Calculated properties

- the gas-phase ligand exchange Hf(CH3O)4 + SiH2Cl2 → Hf(CH3O)3Cl + SiH2ClOCH3: ωB97M-V//ωB97X-D3(BJ) (remark: not checked against measurements) ΔH of reaction at 298 K -52.5 kJ mol⁻¹, ΔG_rxn (100 °C, 1 bar) -56.9 kJ mol⁻¹, ΔG_rxn (200 °C, 1 bar) -58.8 kJ mol⁻¹, ΔG_rxn (300 °C, 1 bar) -60.7 kJ mol⁻¹, ΔG_rxn (400 °C, 1 bar) -62.8 kJ mol⁻¹